- Sr$_{2}$KSbO (#123): LDA directional harmonic mean hole mass ⟨1/m$_{h}$*⟩⁻¹ 0.236 m0
- K2Na2ThS4 (C2/m): r2SCAN+D4+SOC (remark: doubtful) directional harmonic mean hole mass ⟨1/m$_{h}$*⟩⁻¹ 1.388 m0
- Sr2SCl2 (P-3m1): rev-vdW-DF2 (remark: doubtful) directional harmonic mean hole mass ⟨1/m$_{h}$*⟩⁻¹ 1.197 m0
- CaSrF$_{2}$Br$_{2}$ (#2): r2SCAN (remark: doubtful) directional harmonic mean hole mass ⟨1/m$_{h}$*⟩⁻¹ 1.440 m0
- In$_{3}$TlF$_{4}$ (#107): r2SCAN+rVV10 directional harmonic mean hole mass ⟨1/m$_{h}$*⟩⁻¹ 0.811 m0, highest phonon frequency at q = 0 for the cell used in the calculation 286.0 cm⁻¹
- PtHfBa$_{2}$O$_{6}$ (#225): WC directional harmonic mean hole mass ⟨1/m$_{h}$*⟩⁻¹ 1.867 m0
- Ga$_{2}$AuAgTe$_{4}$ (#1): HSE06 (remark: doubtful: it relaxed to a cell whose proportions differ from the given one's by over 8%) directional harmonic mean hole mass ⟨1/m$_{h}$*⟩⁻¹ 0.630 m0, mixing energy relative to AuGaTe$_{2}$ and AgGaTe$_{2}$ in the P1 structure 36.22 meV per atom
- Na2MgC2O6 (R-3m): PBEsol directional harmonic mean hole mass ⟨1/m$_{h}$*⟩⁻¹ 1.709 m0
- Pb4SSeTe2 (Pm): LDA directional harmonic mean hole mass ⟨1/m$_{h}$*⟩⁻¹ 0.106 m0
- NaBaAgSnS4 (I-4): mTASK directional harmonic mean hole mass ⟨1/m$_{h}$*⟩⁻¹ 1.344 m0
- AlZn$_{2}$LiO$_{4}$ (#121): EV93 directional harmonic mean hole mass ⟨1/m$_{h}$*⟩⁻¹ 1.123 m0
- GaTlCl$_{6}$ (#148): PBEsol directional harmonic mean hole mass ⟨1/m$_{h}$*⟩⁻¹ 1.724 m0, Hill shear modulus 16.58 GPa, Hill Young's modulus E$_{H}$ 41.54 GPa, elastic stiffness coefficient c$_{11}$ 43.93 GPa, elastic stiffness coefficient c$_{12}$ 12.00 GPa, elastic stiffness coefficient c$_{13}$ 21.37 GPa
- Ag$_{2}$SrSiS$_{3}$Se (#1): rev-vdW-DF2 directional harmonic mean hole mass ⟨1/m$_{h}$*⟩⁻¹ 0.370 m0
- Ca2BiSbO6 (R-3): PBEsol+D3(BJ) (remark: doubtful) directional harmonic mean hole mass ⟨1/m$_{h}$*⟩⁻¹ 1.958 m0
- Zr$_{3}$HfO$_{8}$ (#21): WC (remark: doubtful) directional harmonic mean hole mass ⟨1/m$_{h}$*⟩⁻¹ 1.775 m0
- AlCsC$_{2}$S$_{5}$O (#1): PBEsol (remark: doubtful) directional harmonic mean hole mass ⟨1/m$_{h}$*⟩⁻¹ 0.823 m0
- Be$_{3}$MgSe$_{3}$Te (#25): rMS-RPBEl directional harmonic mean hole mass ⟨1/m$_{h}$*⟩⁻¹ 0.464 m0
- Ca3Zn3BiP2H3 (R3): PBEsol+D3 directional harmonic mean hole mass ⟨1/m$_{h}$*⟩⁻¹ 0.339 m0
- Sn$_{2}$Na$_{2}$O$_{5}$ (#12): r2SCAN (remark: doubtful) directional harmonic mean hole mass ⟨1/m$_{h}$*⟩⁻¹ 3.315 m0
- Zn$_{3}$Cd$_{3}$S$_{5}$Se (#156): r2SCAN+D3(BJ) directional harmonic mean hole mass ⟨1/m$_{h}$*⟩⁻¹ 0.422 m0
- HfBa$_{2}$OS$_{3}$ (#71): r2SCAN directional harmonic mean hole mass ⟨1/m$_{h}$*⟩⁻¹ 0.665 m0
- Mg3BN3 (P4/mmm): rVV10 (remark: doubtful: the gap is so narrow that the bands may be inverted) directional harmonic mean hole mass ⟨1/m$_{h}$*⟩⁻¹ 0.824 m0
- Sr2PtSe (R-3m): TASK (remark: doubtful) directional harmonic mean hole mass ⟨1/m$_{h}$*⟩⁻¹ 0.502 m0
- SrHfSe3 (P-1): AM05 (remark: doubtful) directional harmonic mean hole mass ⟨1/m$_{h}$*⟩⁻¹ 0.451 m0